First-principles data

When a (101)-oriented chalcopyrite copper indium sulfide surface (space group I-42d, no. 122) (Cu termination above S, from the bulk band edges) is calculated with DFT-HSE06, the electron affinity (EA) is 4.7 eV. Measurements on CuInS2 (chalcopyrite, I-42d) find an electron affinity of 4.04 eV.
When a (101)-oriented T′-neodymium cuprate surface (O termination above Nd, from the bulk band edges) is calculated with DFT-r2SCAN (remark: 4f levels left out), the electron affinity (EA) is 4.6 eV.
We ran r2SCAN with HSE06 band edges on substitutional germanium on the boron site in wurtzite boron nitride (at the allowed chemical potentials that minimize its formation energy) and found that its defect formation energy E^f for a mid-gap Fermi level is 5.43 eV.
When the (100) surface of BaCuAgSb2 (space group P4/nmm) (ending in BaCuAgSb2 over BaCuAgSb2) is calculated with r2SCAN+rVV10, the electron work function is 4.0 eV.